First-principles data

P_Si at the a-Ti0.50Si0.50/Si contact (sample 14, plane 2, site 2, neighbours: 2 Ti, 3 Si) was studied in r²SCAN, where its volume added by the dopant equals 2.27 Å³, its energy left once the dopant is taken out equals 0.00065 eV and its volume change left once the dopant is taken out, in size equals 0.26 Å³.

In for Si in plane 3 (site 1, with 4 Si as neighbours) at a contact of amorphous Ti0.33Si0.67 on Si, sample 4 was studied in r²SCAN, where its volume added by the dopant equals 6.37 Å³, its energy left once the dopant is taken out equals 0.0016 eV and its volume change left once the dopant is taken out, in size equals 0.16 Å³.

Within r²SCAN, the S-on-Si substitution with 4 Ti and 4 Si neighbours in the film of the a-Ti0.33Si0.67-on-Si contact (site 12, sample 1) is found to have a volume added by the dopant of 3.59 Å³, an energy left once the dopant is taken out of 0.00 eV and a volume change left once the dopant is taken out, in size of 0.0085 Å³.

In for Si in plane 4 (site 1, with 4 Si as neighbours) at a contact of amorphous Pt0.50Si0.50 on Si, sample 1 was studied in r²SCAN, where its volume added by the dopant equals 6.93 Å³, its energy left once the dopant is taken out equals 0.00021 eV and its volume change left once the dopant is taken out, in size equals 0.083 Å³.

Within r²SCAN, the gallium dopant replacing silicon at site 2 of atomic plane 3 (coordinated by 4 Si) at the interface between silicon and amorphous Ti0.50Si0.50, sample 1 is found to have a volume added by the dopant of -0.325 Å³, an energy left once the dopant is taken out of 0.00049 eV and a volume change left once the dopant is taken out, in size of 0.17 Å³.

Within r²SCAN, In substituting for Si in atomic layer 1 (site 1, coordinated by 3 Ti, 2 Ge and 1 Si) in sample 3 of an amorphous Ti0.62(Si,Ge)0.38 contact on Si0.5Ge0.5 is found to have a volume added by the dopant of 7.97 Å³, an energy left once the dopant is taken out of 0.00015 eV and a volume change left once the dopant is taken out, in size of 0.25 Å³.

the Ga-on-Ge defect in atomic layer 5 (site 8, next to 1 Ge and 3 Si atoms) of the Si0.5Ge0.5/amorphous Ti0.50(Si,Ge)0.50 junction, wide sample 3 was studied in r²SCAN, where its volume added by the dopant equals -0.644 Å³, its energy left once the dopant is taken out equals 0.00062 eV and its volume change left once the dopant is taken out, in size equals 0.39 Å³.

the sulfur dopant replacing silicon at site 1 of atomic plane 1 (coordinated by 4 Si) at the interface between silicon and amorphous Pt0.50Si0.50, sample 1 was studied in r²SCAN, where its volume added by the dopant equals 1.77 Å³, its energy left once the dopant is taken out equals 0.0019 eV and its volume change left once the dopant is taken out, in size equals 0.074 Å³.

B for Si in plane 2 (site 4, with 1 Ti and 4 Si as neighbours) at a contact of amorphous Ti0.50Si0.50 on Si, sample 15 was studied in r²SCAN, where its volume added by the dopant equals -12.2 Å³, its energy left once the dopant is taken out equals 0.00040 eV and its volume change left once the dopant is taken out, in size equals 0.28 Å³.

Sn_Si at the a-Ti0.50Si0.50/Si contact (sample 10, plane 1, site 2, neighbours: 2 Ti, 2 Si) was studied in r²SCAN, where its volume added by the dopant equals 5.99 Å³, its energy left once the dopant is taken out equals 0.00053 eV and its volume change left once the dopant is taken out, in size equals 0.13 Å³.

Within r²SCAN, Sb_Si at the a-Ni0.50Si0.50/Si contact (sample 4, plane 1, site 1, neighbours: 1 Ni, 3 Si) is found to have a volume added by the dopant of 8.12 Å³, an energy left once the dopant is taken out of 0.00070 eV and a volume change left once the dopant is taken out, in size of 0.32 Å³.

Sb_Si on the film side of the a-Ti0.50(Si,Ge)0.50/Si0.5Ge0.5 interface (sample 21, site 5, coordination: 7 Ti + 1 Ge) was studied in r²SCAN, where its volume added by the dopant equals 10.3 Å³, its energy left once the dopant is taken out equals 0.00051 eV and its volume change left once the dopant is taken out, in size equals 0.040 Å³.